Formula & Space group & System & Theory & Volume [Å³ per atom] \\
\hline
CaGaSn & P6$_3$/mmc, No. 194 & at 1 GPa & PET-MAD-S 1.6 (machine-learned potential) & 25.0 \\